vdW-DF2 run on HCOOH adsorbed on W(110), with half a layer of O in threefold hollows (2×1), coverage 0.88 per nm², reacted: split into CH2O (on W) and O (on W), 1 C-O bond opened (remark: not checked against measurements; other products may be lower) finished: reactive adsorption energy from the gas (negative if exothermic) = -1.47 eV
HSE06 hybrid DFT run on alpha-quartz silica, Si-site B adjacent to Si-site Ge, charge +1, spin 1, about C1 symmetry, nucleus: O with 1 B at 1.45 Å and 1 Si at 1.68 Å, 2.36 Å from the atom with the most spin (remark: HSE06, which gave the structure, may spread the hole too far) finished: isotropic ¹⁷O hyperfine coupling a = -19.4 MHz, axial ¹⁷O hyperfine coupling b (A∥ = a + 2b) = -42.0 MHz, quadrupole coupling eQVzz/h of ¹⁷O = 8.83 MHz, field-gradient asymmetry η = 0.63, net spin on the atom (in its Voronoi cell) = 0.518 electrons, net s spin on the atom (in its PAW sphere) = 0.009 electrons